Simulation summary

Within r²SCAN ΔSCF, an O atom (neighbours Zn at 1.92 Å (which has 4 O), Zn at 1.95 Å (4 O), Zn at 1.99 Å (4 O), Zn at 2.03 Å (4 O); 3.13 Å from the defect) at an O vacancy (charge +2; the missing O was bonded to 2 In and 2 Zn; nearest metals In at 2.2 Å, In at 2.4 Å, Zn at 2.7 Å, Zn at 2.9 Å and Zn at 3.1 Å) in amorphous InGaZnO4 (cooled at 270 K/ps) (remark: not checked against measurements; a learned potential made the glass; without the cell's charged background, about 0.2 eV higher per unit of positive charge) is found to have an O 1s chemical shift in binding energy, referenced to the average of all O sites in the defect-free film of 0.78 eV.